Simulation summary

## Ti3NbAl2N2 in P3m1
PET-MAD-S 1.6 (machine-learned potential) results
shear modulus (Hill average): 114.7 GPa
Young's modulus (Hill average): 273.3 GPa
elastic constant C11: 277.7 GPa
elastic constant C12: 53.80 GPa
elastic constant C13: 97.75 GPa
elastic constant C33: 279.6 GPa

## Ta2Li2SeTe3 in P3m1, No. 156
MACE-MPA-0 (machine-learned potential) results
shear modulus (Hill average): 35.48 GPa
Young's modulus (Hill average): 87.89 GPa
elastic constant C11: 108.9 GPa
elastic constant C12: 31.12 GPa
elastic constant C13: 33.18 GPa
elastic constant C33: 92.92 GPa

## Fe2LaC2 in I4/mmm, No. 139
PET-OMat-S (machine-learned potential) results
shear modulus (Hill average): 66.76 GPa
Young's modulus (Hill average): 173.3 GPa
elastic constant C11: 253.4 GPa
elastic constant C12: 77.06 GPa
elastic constant C13: 113.7 GPa
elastic constant C33: 178.9 GPa

## spinel-type MoLi2O4
PET-OMAD-S (machine-learned potential) results
shear modulus (Hill average): 44.52 GPa
Young's modulus (Hill average): 112.7 GPa
elastic constant C11: 119.5 GPa
elastic constant C12: 60.19 GPa
elastic constant C44: 58.49 GPa
Poisson's ratio (Hill average): 0.265

## ZnAg2Sm in R-3m, No. 166
MACE-MPA-0 (machine-learned potential) results
remark: doubtful: it relaxed to a cell whose proportions differ from the given one's by over 8%
shear modulus (Hill average): 22.09 GPa
Young's modulus (Hill average): 59.83 GPa
energy relative to the C2/c structure: 22.59 meV/atom
Poisson's ratio (Hill average): 0.354
longitudinal speed of sound in a polycrystal: 3.438 km/s
transverse speed of sound in a polycrystal: 1.633 km/s

## W5Ta2Ti in Pm, No. 6
EAM (force field) results
shear modulus (Hill average): 112.1 GPa
Young's modulus (Hill average): 290.7 GPa
Poisson's ratio (Hill average): 0.296
longitudinal speed of sound in a polycrystal: 4.819 km/s
transverse speed of sound in a polycrystal: 2.593 km/s
elastic Debye temperature: 338.2 K

## PdZrSi in Pnma, No. 62
PET-OMat-S (machine-learned potential) results
shear modulus (Hill average): 81.56 GPa
Young's modulus (Hill average): 208.3 GPa
Poisson's ratio (Hill average): 0.277
longitudinal speed of sound in a polycrystal: 5.925 km/s
transverse speed of sound in a polycrystal: 3.292 km/s
elastic Debye temperature: 427.9 K

## Zr3HfS6Se2 in R-3m, No. 166, on the lattice of TiZr3S6Se2
r2SCAN results
shear modulus (Hill average): 30.92 GPa
Young's modulus (Hill average): 77.17 GPa
elastic constant C11: 88.37 GPa
elastic constant C12: 27.33 GPa
elastic constant C13: 30.14 GPa

## AuCu3-type Al3Pu
PET-OMat-S (machine-learned potential) results
shear modulus (Hill average): 46.47 GPa
Young's modulus (Hill average): 114.5 GPa
Poisson's ratio (Hill average): 0.233
longitudinal speed of sound in a polycrystal: 4.366 km/s
transverse speed of sound in a polycrystal: 2.577 km/s
elastic Debye temperature: 317.0 K

## Cu2HgGeSeTe3 in Cm
MACE-MPA-0 (machine-learned potential) results
shear modulus (Hill average): 16.47 GPa
Young's modulus (Hill average): 43.83 GPa
Poisson's ratio (Hill average): 0.331
longitudinal speed of sound in a polycrystal: 3.216 km/s
transverse speed of sound in a polycrystal: 1.618 km/s
elastic Debye temperature: 176.9 K

## ZnSnSe2 in P3m1, No. 156
PET-MAD-S 1.6+D3(BJ) (machine-learned potential) results
shear modulus (Hill average): 14.03 GPa
Young's modulus (Hill average): 36.04 GPa
elastic constant C11: 78.79 GPa
elastic constant C12: 32.17 GPa
elastic constant C13: 10.60 GPa
elastic constant C33: 28.06 GPa

## SrNi2O6 in P-31m
PBEsol results
shear modulus (Hill average): 38.22 GPa
Young's modulus (Hill average): 102.7 GPa
elastic constant C11: 184.5 GPa
elastic constant C12: 101.8 GPa
elastic constant C13: 77.41 GPa
elastic constant C33: 129.3 GPa

## Zr3CN2 in P-3m1
PET-OMat-S (machine-learned potential) results
shear modulus (Hill average): 140.8 GPa
Young's modulus (Hill average): 349.6 GPa
energy relative to the P-6m2 order: -11.87 meV/atom
Poisson's ratio (Hill average): 0.241
longitudinal speed of sound in a polycrystal: 7.703 km/s
transverse speed of sound in a polycrystal: 4.497 km/s

## Fe9ScY2 in R-3m, No. 166
SevenNet-0 (machine-learned potential) results
shear modulus (Hill average): 42.37 GPa
Young's modulus (Hill average): 110.7 GPa
elastic constant C11: 157.8 GPa
elastic constant C12: 65.78 GPa
elastic constant C13: 64.49 GPa
elastic constant C33: 153.8 GPa

## SrNi2GaAl in I-4m2
MACE-MPA-0 (machine-learned potential) results
shear modulus (Hill average): 30.46 GPa
Young's modulus (Hill average): 79.27 GPa
elastic constant C11: 105.3 GPa
elastic constant C12: 41.02 GPa
elastic constant C13: 53.22 GPa
elastic constant C33: 92.72 GPa

## A15 PdV3
PET-OMat-S (machine-learned potential) results
shear modulus (Hill average): 71.09 GPa
Young's modulus (Hill average): 189.0 GPa
elastic constant C11: 333.8 GPa
elastic constant C12: 109.7 GPa
elastic constant C44: 51.98 GPa
Poisson's ratio (Hill average): 0.329